bond scission in adsorbed H₂O₂ to give 2 OH* on W(110) by rev-vdW-DF2 (remark: this method missed its lab check; no saddle, as the path falls straight to the products; a reactant or product has no intact minimum) → energy of the proposed path's top relative to the gas-phase reactant -0.93 eV
dissociation of adsorbed SiF₂I₂ into adsorbed SiF₂I and I on Si/Ti-terminated C54 TiSi₂(131) (a < b < c setting) by r2SCAN+rVV10//rev-vdW-DF2 (remark: the same calculation in rev-vdW-DF2 missed its lab check; it probably has a faster way to split; no saddle, as the path falls straight to the products; a reactant or product has no intact minimum) → energy of the proposed path's top relative to the gas-phase reactant -2.15 eV
the reaction Al(CH3CH(CH2)CH3)3* → Al(CH3CH(CH2)CH3)2* + CH3CH(CH2)CH3* on Al/Sc-terminated Al3Sc(111) precovered with 15.3 Al per nm², 2.03 nm² cell by RPBE//rev-vdW-DF2 (remark: the surface itself rearranges; the layer rearranges into a higher form than its reference, and a lower one may exist; no saddle, as the path falls straight to the products) → energy of the proposed path's top relative to the gas-phase reactant 0.29 eV
the reaction Ru(dmbd)(CO)3* → Ru(dmbd)(CO)2* + CO* on Ru(10-15) precovered with 5.9 CO per nm², 1.69 nm² cell, dmbd: 2,3-dimethylbutadiene by rev-vdW-DF2 (remark: this method missed its lab check on clean surfaces' barriers; any barrier to entering the layer is left out; no saddle, and the path may rise further) → energy of the proposed path's top relative to the gas-phase reactant -4.06 eV
transfer of one chlorine atom from Al(CH₃)₂Cl* to the surface, leaving Al(CH₃)₂*, on NiAl(110) (Al/Ni-terminated, 3.2 preadsorbed PF₃/nm²), slab cell with a surface area of 0.94 nm² by r2SCAN+rVV10//rev-vdW-DF2 (remark: the same calculation in rev-vdW-DF2 missed its lab check on clean surfaces' barriers; no saddle was found on the path) → energy of the proposed path's top relative to the gas-phase reactant -0.97 eV, energy of the proposed path's top less that on the clean surface, both relative to the gas 0.18 eV
elementary step Al(CH₃)₃* → Al(CH₃)₂* + CH₃* on the Al/Co termination of CoAl(110) in the presence of 17.6 preadsorbed Co atoms/nm², slab cell with a surface area of 0.91 nm² by RPBE//rev-vdW-DF2 (remark: may include the slab's own magnetism; no saddle, as the path falls straight to the products; a reactant or product has no intact minimum; DFT didn't follow the whole path; further bonds break past the saddle) → energy of the proposed path's top relative to the gas-phase reactant 0.81 eV
surface step BH₂OC(CH₃)(CHC(CH₃)(O))* → BHOC(CH₃)(CHC(CH₃)(O))* + H* on the Ir(100) surface by optB88-vdW//rev-vdW-DF2 (remark: the same calculation in rev-vdW-DF2 missed its lab check; no saddle was found on the path) → energy of the proposed path's top relative to the gas-phase reactant -2.17 eV
MoO₂Br₂* dissociation to MoOBr₂* + O* on Al/Mo(110) with 14.3 Al atoms/nm², slab cell with a surface area of 1.12 nm² by optB88-vdW//rev-vdW-DF2 (remark: the same calculation in rev-vdW-DF2 missed its lab check on clean surfaces' barriers; the barrier may be far too high, as the top wasn't joined to the reactant; no saddle, as the path falls straight to the products) → energy of the proposed path's top relative to the gas-phase reactant -3.59 eV
elementary step RhCl₃* → RhCl₂* + Cl* on C₂H₅-covered Rh(111) with 5.0 preadsorbed C₂H₅ per nm², slab cell with a surface area of 1.01 nm² by optB88-vdW//rev-vdW-DF2 (remark: the same calculation in rev-vdW-DF2 missed its lab check on clean surfaces' barriers; no saddle, and the path may rise further) → energy of the proposed path's top relative to the gas-phase reactant -3.47 eV